First-principles data

| compound | case | method | remark | removal energy (at the easiest site found, with any ligands taken from the surface) [eV] |
|---|---|---|---|---|
| Si(110), with one H on each top Si atom, after adsorbing 0.8 HF per nm² | removal of one surface atom as SiHF(g), 1.25 nm² cell | RPBE//r2SCAN+rVV10 | not checked against measurements; a rebuilt layer, which a real surface needn't reach; an upper bound | 3.55 |